First-principles data

Task: estimate the LDA result for a neutral Cu antisite on the Mg site in MgLa$_{2}$Cu$_{3}$Zn$_{4}$ (space group P$\bar{4}$m2, No. 115) (40-atom cell).
Answer: electronic density of states near the Fermi level (within about 0.4 eV) 0.706 states/eV per atom

Task: estimate the LDA result for Ni substituting for Pd (site 2 of 3) in Ba2Pd4SnSb3 (space group C222) (1 in 12).
Answer: electronic density of states near the Fermi level (within about 0.4 eV) 0.544 states/eV per atom

Q: What does MVS give for V$_{2}$GaC (space group P6$_{3}$/mmc, No. 194)?
A: The electronic density of states near the Fermi level (within about 0.4 eV) is 0.530 states/eV per atom.

Q: What does HSE06 give for Zr$_{5}$AlC$_{2}$ (space group P$\bar{6}$m2, No. 187)?
A: The electronic density of states near the Fermi level (within about 0.4 eV) is 0.326 states/eV per atom.

Task: estimate the LDA result for a substitutional P impurity at the Se site (3-fold site) in Sb$_{3}$Se$_{4}$ (space group R$\bar{3}$m, No. 166) (1 in 16).
Answer: electronic density of states near the Fermi level (within about 0.4 eV) 0.354 states/eV per atom

Q: What does r²SCAN give for a substitutional F impurity at the O site in ferric oxide (Fe$_{2}$O$_{3}$) (space group R$\bar{3}$c, No. 167) (4.17% F)?
A: The electronic density of states near the Fermi level (within about 0.4 eV) is 0.286 states/eV per atom, the spin polarisation of the electronic states near the Fermi level is -92.27 % and the largest local spin magnetic moment μ$_{spin}$ is 4.059 Bohr magnetons.

Q: What does WC give for a substitutional Au impurity at the Mg site in MgTi$_{2}$Sn (space group P4/mmm, No. 123) (1 in 8)?
A: The electronic density of states near the Fermi level (within about 0.4 eV) is 1.044 states/eV per atom.

Q: What does r²SCAN give for a substitutional Li impurity at the Pd site in Pd$_{2}$AuAl (space group P4/mmm, No. 123) (1 in 16)?
A: The electronic density of states near the Fermi level (within about 0.4 eV) is 0.305 states/eV per atom.

Task: estimate the r²SCAN result for a neutral vacancy on the Zr sublattice in ZrNbNiP (space group P2$_{1}$/m, No. 11) (32-atom cell).
Answer: electronic density of states near the Fermi level (within about 0.4 eV) 0.720 states/eV per atom

Task: estimate the mBEEF result for Zr$_{2}$V$_{3}$Al (space group R$\bar{3}$m, No. 166).
Answer: electronic density of states near the Fermi level (within about 0.4 eV) 1.507 states/eV per atom

Task: estimate the HSE06 result for Ti substituting for Zr in CaY2ZrP4 (space group P2/m) (1 in 4).
Answer: electronic density of states near the Fermi level (within about 0.4 eV) 0.101 states/eV per atom

Task: estimate the r2SCAN+SOC result for Ta$_{2}$Nb$_{4}$MoC$_{7}$ (space group R$\bar{3}$m, No. 166).
Answer: electronic density of states near the Fermi level (within about 0.4 eV) 0.379 states/eV per atom